1. Ti(CH3)Cl adsorbed on Si/Ti-terminated Ti5Si3(0001): RPBE//rev-vdW-DF2 (remark: the same calculation in rev-vdW-DF2 missed its lab check; the program warned about an electronic state) formation energy w.r.t. Ti(s) + CH4(g) + HCl(g) + H2(g) -1.76 eV
2. F_O defect in a-In-Zn-O (In/Zn = 5/1), O site originally coordinated by three In atoms at 2.06, 2.13 and 2.24 Å: r2SCAN (remark: a learned potential made the glass; not checked against measurements; one site in one model) Fermi level, counted upwards from the conduction band minimum, at which the ion takes two electrons and parts into a neutral O vacancy and a distant ion (charge +1) 1.01 eV
3. threefold-coordinated Si atom with one dangling bond and three C neighbours, near the interface between Al2O3 and 4H-SiC(0001), 0.8 Å into the 4H-SiC from interface 1, the Si face, (0001), of 4H-SiC against Al2O3, total charge 0, reaction: Si• + NH3 → Si-NH2 + H: HISS (remark: one path at one site in one model; an end point may not be fully relaxed; more than one step, with one saddle converged; not checked against measurements) TS energy referenced to the separated reactants, neutral dangling bond and gas-phase NH3 1.20 eV
4. gaseous Ru(acac)3, name: tris(acetylacetonato)ruthenium: G0W0@ωB97X-D3(BJ)//ωB97X-D3(BJ) (remark: not checked against measurements) BE of occupied level 13 (levels counted from the highest, degeneracies grouped) 10.8 eV, BE of occupied level 14 (levels counted from the highest, degeneracies grouped) 11.1 eV, BE of occupied level 15 (levels counted from the highest, degeneracies grouped) 12.0 eV, BE of occupied level 16 (levels counted from the highest, degeneracies grouped) 12.5 eV, BE of occupied level 17 (levels counted from the highest, degeneracies grouped) 12.7 eV, BE of occupied level 18 (levels counted from the highest, degeneracies grouped) 12.8 eV